DFT results

formula & symmetry & functional & heat of formation [eV per atom] & observed \\
\hline
Te2Cl & Fmmm & r2SCAN+D4 & -0.22 & - \\
KMn5O10 & I4/m & r2SCAN+U & -1.96 & - \\
Ba2GeS4 & Ama2 & PBE & -1.46 & - \\
α-MnS & Fm-3m & r2SCANh & -1.22 & formation enthalpy = -51.2 kcal/mol (α, 298 K) \\
SrCu2Sb2 & P4/nmm & r2SCAN+rVV10 & -0.51 & - \\
HfPdSb & F-43m & PBE & -0.51 & - \\
Li3B2O4F & Amm2 & r2SCAN & -2.63 & - \\
CdNiTeO6 & P-31c & r2SCAN+U & -1.14 & - \\
TlAlTe2 & P21/c & r2SCAN+rVV10 & -0.51 & - \\
LaRe2P2 & I4/mmm & PBE & -0.65 & - \\
CsBa3GeCl3 & Pm-3m & HSEsol & -1.78 & - \\
CsAgBr2 & P3221 & r2SCAN+rVV10 & -1.20 & - \\
Tl2Ba2CaCu2O8 & I4/mmm & r2SCAN & -1.71 & - \\
LiLaTiO4 & Ama2 & r2SCAN & -3.26 & - \\
Be2PtS3 & P4_2/mmc & r2SCAN & -0.96 & - \\
TaWC2 & P6_3/mmc & r2SCAN & -0.20 & - \\
Ag2Mg3S4 & I222 & PBE & -0.92 & - \\
two-layer pseudowollastonite (CaSiO3) & C2/c & r2SCAN & -3.26 & formation enthalpy = -3.3738 eV/atom (pseudowollastonite, 298.15 K) \\
SrSn2Cl6 & P31m & optB86b-vdW & -1.72 & - \\
LiCa3N & Pm-3m & r2SCAN+rVV10 & -0.49 & - \\
Mn3Cr2I12 & R-3 & r2SCAN+U+rVV10 & -0.59 & - \\
HfMn6Ga2Ge4 & P6/mmm & PBE & -0.23 & - \\
Ac3AlO6 & Cmc2_1 & HSE06 & -3.40 & - \\
Li2NiMoO4 & P-1 & r2SCAN+U & -1.91 & - \\